First-principles data

amorphous InGaZnO4 of low density (5.53 g/cm³), O atom (bonded to 2 In and 1 Ga; 2.93 Å from the defect) at an O vacancy (charge +2; the missing O was bonded to 1 In and 3 Zn; nearest metals Zn at 2.1 Å, In at 2.2 Å, Zn at 2.7 Å, Zn at 2.8 Å and Ga at 3.3 Å) by HSE06 on r2SCAN geometries (remark: such values missed their lab check; a learned potential made the glass) → C_Q(¹⁷O) 5.65 MHz